Simulation summary

## substitutional point defect Ni_N in an unsupported h-BN monolayer
rev-vdW-DF2 results
remark: not checked against measurements
formation energy when neutral (from fcc Ni and N2 gas): 7.45 eV

## free-standing ML 2H-MoS2 containing a same-plane V_SV_S divacancy
r²SCAN+rVV10 results
remark: not checked against measurements
charge-neutral formation energy, α-S reference: 5.86 eV
formation energy of the neutral defect under Mo-rich conditions: 3.09 eV
formation energy of the neutral defect under S-rich conditions: 5.86 eV

## Mo_S defect in a free-standing 2H-WS2 monolayer
HSE06 results
remark: a lower bound, as the guest's own compounds aren't counted; not checked against measurements
formation energy of the neutral defect under W-rich conditions, with μ_Mo referenced to bcc Mo: 3.93 eV
formation energy of the neutral defect under S-rich conditions, with μ_Mo referenced to bcc Mo: 5.30 eV

## vanadium on Hf's site beside a vacancy of S in free-standing monolayer 1T-HfS2
r²SCAN+rVV10 results
remark: not checked against measurements
formation energy when neutral (from bcc V, hcp Hf and α-S): 4.88 eV

## W_Se defect in a free-standing 2H-WSe2 monolayer
rev-vdW-DF2 results
remark: not checked against measurements
formation energy when neutral (from bcc W and solid Se): 6.18 eV
formation energy of the neutral defect under W-rich conditions: 5.44 eV
formation energy of the neutral defect under Se-rich conditions: 7.66 eV

## 1T-PtS2 (monolayer, free-standing), defect: Ti adatom
HSE06 results
remark: the same atoms are lower as another defect; a hybrid suits the metal reservoir poorly; not checked against measurements
E_f (q = 0) vs. hcp Ti: -0.12 eV

## F_Te defect in a free-standing 2H-MoTe2 monolayer
r²SCAN+rVV10 results
remark: a lower bound, as the guest's own compounds aren't counted; not checked against measurements
energy of formation when neutral, molybdenum-rich, taking fluorine from F2 gas: -1.61 eV
energy of formation when neutral, tellurium-rich, taking fluorine from F2 gas: -1.28 eV

## Br_Se in free-standing monolayer InSe
r²SCAN+rVV10 results
remark: depends on the cell's size; not checked against measurements
ΔH_f for q = 0 with solid Br and solid Se as reservoirs: 1.10 eV

## 1T-PtSe2 (monolayer, free-standing), defect: Au adatom
rev-vdW-DF2 results
remark: not checked against measurements
E_form (neutral, fcc Au reference): 1.91 eV

## Br on Se's site in free-standing monolayer 2H-MoSe2
r²SCAN+rVV10 results
remark: not checked against measurements
ΔH_f for q = 0 with solid Br and solid Se as reservoirs: 1.39 eV

## In_Ge in a puckered GeS single layer without substrate
rev-vdW-DF2 results
remark: a lower bound, as the guest's own compounds aren't counted; not checked against measurements
formation energy of the neutral defect (Ge-rich, In from solid In): 0.31 eV
formation energy of the neutral defect (S-rich, In from solid In): -0.15 eV

## Cl adatom on free-standing monolayer GaS
HSE06 results
remark: not checked against measurements
zero-charge defect formation energy, Cl2 gas reservoir: 0.16 eV

## In_Ge in a puckered GeSe single layer without substrate
r²SCAN+rVV10 results
remark: not checked against measurements
formation energy when neutral (from solid In and diamond-structure Ge): -0.12 eV

## Co_Pd in free-standing monolayer penta-PdSe2
r²SCAN+rVV10 results
remark: not checked against measurements
formation energy when neutral (from hcp Co and fcc Pd): 0.59 eV

## Janus 2H MoSSe monolayer (no substrate) with substitutional S_Mo
r²SCAN+rVV10 results
remark: not checked against measurements
formation energy when neutral (from α-S and bcc Mo): 5.86 eV

## Hf_Ti in free-standing monolayer TiS3
r²SCAN+rVV10 results
remark: a lower bound, as the guest's own compounds aren't counted; not checked against measurements
E_form (neutral, Ti-rich, hcp Hf reservoir): -0.80 eV
E_form (neutral, S-rich, hcp Hf reservoir): -5.27 eV

## Si on an outer site of N in free-standing monolayer WSi2N4
rev-vdW-DF2 results
remark: depends on the cell's size; not checked against measurements
formation energy when neutral (from diamond-structure Si and N2 gas): 4.79 eV

## Cl on Se's site in free-standing monolayer 1T-ZrSe2
HSE06 results
remark: depends on the cell's size; a lower bound, as the guest's own compounds aren't counted; not checked against measurements
energy of formation when neutral, zirconium-rich, taking chlorine from Cl2 gas: -2.77 eV
energy of formation when neutral, selenium-rich, taking chlorine from Cl2 gas: -0.42 eV

## Janus 2H WSSe monolayer (no substrate) with substitutional O_Se
rev-vdW-DF2 results
remark: not checked against measurements
formation energy of the neutral defect relative to gas-phase O2 and solid Se: -2.10 eV

## Pd_S in free-standing monolayer penta-PdS2
rev-vdW-DF2 results
remark: not checked against measurements
formation energy when neutral (from fcc Pd and α-S): 2.00 eV
formation energy of the neutral defect under S-rich conditions: 2.58 eV
formation energy of the neutral defect under Pd-rich conditions: 1.71 eV

## S_Sn point defect in suspended monolayer 1T-SnS2
HSE06 results
remark: not checked against measurements
formation energy when neutral (from α-S and α-Sn): 3.41 eV
formation energy of the neutral defect under Sn-rich conditions: 4.09 eV
formation energy of the neutral defect under S-rich conditions: 2.05 eV